Calculated properties

* Ni4Pt2Co in R3m, #160: EAM (force field) bulk modulus 183 GPa
* Cu4Ni8Nb3Ta in Fmm2, #42: PET-OMat-S (machine-learned potential) bulk modulus 195 GPa
* cadmium tin diphosphide chalcopyrite: PET-MAD-S 1.6 (machine-learned potential) bulk modulus 61 GPa
* La3FeGa3Ge2 in P-62m: DFT-PBEsol bulk modulus 78 GPa
* In3GaSb4 in Amm2: PET-MAD-S 1.6 (machine-learned potential) bulk modulus 41 GPa
* VCo5 in C2/m: SevenNet-0 (machine-learned potential) bulk modulus 184 GPa
* Hf2InAl in P4/mmm: DFT-HSE06 bulk modulus 108 GPa
* In2Sc6O in Fm-3m, #225: MACE-MPA-0 (machine-learned potential) bulk modulus 73 GPa
* Be3Li6SiGe2 in Imm2, #44: DFT-PBEsol bulk modulus 63 GPa
* ZnAuPdSc in F-43m, #216: PET-OMAD-S (machine-learned potential) bulk modulus 126 GPa
* PdPt5V4 in P4/mmm, #123: MACE-MPA-0 (machine-learned potential) bulk modulus 228 GPa
* MnCu4Te4 in I-42m, #121: PET-OMat-S (machine-learned potential) bulk modulus 51 GPa
* InZnSiN3 in Cc, #9: DFT-PBEsol bulk modulus 178 GPa
* FeV3Ti2 in R-3m, #166: HSE12 bulk modulus 202 GPa
* Pt3Ni4 in Immm: MEAM (force field) bulk modulus 224 GPa
* WTa2HfC4 in Cm, #8: PET-OMat-S (machine-learned potential) bulk modulus 298 GPa
* WMoZr8Ge6 in I-42m, #121: DFT-PBEsol bulk modulus 154 GPa
* ZnFeTa4 in P4/mcc, #124: PET-OMat-S (machine-learned potential) bulk modulus 179 GPa
* ScK3H5F in P1, #1: PET-MAD-S 1.6 (machine-learned potential) bulk modulus 21 GPa
* Sc6GeSe2S3 in C2/m, #12: PET-OMat-S (machine-learned potential) bulk modulus 84 GPa
* Hg3Te2S in C2, #5: PET-OMAD-S+D3(BJ) (machine-learned potential) bulk modulus 34 GPa
* Ga4Au2Sc3 in C2/m, #12: DFT-PBEsol bulk modulus 102 GPa
* Au2AgCuBa4O8 in I4/mmm, #139: MACE-MPA-0 (machine-learned potential) bulk modulus 53 GPa
* Pd4Mo4WV7 in I4mm, #107: PET-MAD-S 1.6 (machine-learned potential) bulk modulus 178 GPa
* WNb2HfN4 in P-6m2, #187: PET-OMat-S (machine-learned potential) bulk modulus 320 GPa
* Zn3Hg2Se4Te in Imm2, #44: Stillinger-Weber (force field) bulk modulus 61 GPa
* ScSbSe2Te in Cm: PET-OMat-S+D3(BJ) (machine-learned potential) bulk modulus 37 GPa
* ZrCu2TeS2 in C2/m, #12: PET-OMAD-S (machine-learned potential) bulk modulus 51 GPa
* Ti8Si2CN3 in Cm: PET-OMAD-S (machine-learned potential) bulk modulus 187 GPa
* PbCdP2 in I-42d, #122: DFT-PBEsol bulk modulus 58 GPa
* Cr2Hf2C3 in C2/m: PET-OMat-S (machine-learned potential) bulk modulus 227 GPa
* MgAg2SiS4 in I-42m: DFT-PBEsol bulk modulus 68 GPa